Calculated properties

NbAl3 (space group I4/mmm), D0₂₂, (001)[110] shear, other stress components relaxed
functional: DFT (r2SCAN)
remark: past the first instability in r2SCAN
energy increase ΔE relative to the unsheared crystal at 21% shear strain: 221.4 meV atom⁻¹
energy increase ΔE relative to the unsheared crystal at 24.5% shear strain: 285.1 meV atom⁻¹
energy increase ΔE relative to the unsheared crystal at 28% shear strain: 348.1 meV atom⁻¹

HfB2 (space group P6/mmm), AlB2-type, uniaxial tension along [2-1-10], other stress components relaxed
functional: DFT (r2SCAN)
deformation energy ΔE at 1% strain in tension: 1.8 meV atom⁻¹
deformation energy ΔE at 2.5% strain in tension: 10.7 meV atom⁻¹
deformation energy ΔE at 5% strain in tension: 40.6 meV atom⁻¹
deformation energy ΔE at 7.5% strain in tension: 86.7 meV atom⁻¹
deformation energy ΔE at 10% strain in tension: 145.8 meV atom⁻¹